DFT results

Compound, Case, Method, Remark, Passivation reaction energy (negative if exothermic) exchanging atoms with O2 molecules and H2 molecules (Fermi level at mid-gap of Si) [eV], "Passivation reaction energy (negative if exothermic) from H2O, releasing 1/2 H2 (Fermi level at mid-gap of Si) [eV]"
N dangling bond (backed by two Si) with added OH near the interface of Si4O5N2 on Si(001), "within non-crystalline Si4O5N2, 4.5 Å from interface no. 2", DFT (r2SCAN), "one site in one model; the site was built around H, so may be tight; a lower structure may be missing; not checked against measurements", -1.34, 1.14
an N vacancy with added OH near the interface of Si3N4 on Si(001), 0.1 Å into the Si from interface 1, DFT (r2SCAN), one site in one model; the passivant doesn't stay bonded at the defect; not checked against measurements, -6.40, -3.92